Computed values

hydroxylated wurtzite ZnO(10$\bar{1}$0) surface with 3.0 terminal OH, 3.0 bridging OH and 3.0 adsorbed H$_{2}$O per nm², band of the O-H stretch of OH bonded to Zn (4 modes per cell), 1.3 nm² per periodic cell by DFT (PBEsol) (remark: not checked against measurements; rough, from few k-points) -> infrared intensity (per cell, summed over both in-plane directions) 23 km/mol
Cu(111) clean surface, reaction EtSH → SEt* + H* (dissociative adsorption), in-plane supercell area 0.88 nm² by RPBE//r²SCAN+rVV10 (remark: r2SCAN+rVV10 missed its lab check on barriers) -> activation barrier (from the adsorbed state) 0.58 eV, transition-state energy (relative to the separated reactants) 0.64 eV, reverse barrier 0.85 eV, overall barrier (largest rise from any state to a later one) 0.64 eV
isolated slab of 4 cation layers cleaved from bulk rutile TiO$_{2}$ (P42/mnm) along the (110) plane, 2×1 supercell, 2 HF adsorbed on each surface per 38 Å² cell by r²SCAN on r²SCAN+rVV10 geometries (remark: not checked against measurements; sensitive to the arrangement of H) -> magnitude of the difference between its faces' vacuum levels 0.00 eV
otherwise clean Ge(001)-2×1, strained by −3.0% in its plane, reaction H* + H* → H2(g) (recombinative desorption) at the two atoms of one dimer (Ge-H and Ge-H), 2.41 nm² cell by RPBE//r²SCAN+rVV10 (remark: not checked against measurements; other bonds change too; the surface rearranged as it relaxed) -> reaction energy (to the separated products) 0.64 eV, reaction energy (to the adsorbed products, before desorption) 0.66 eV, desorption energy of the gaseous product -0.03 eV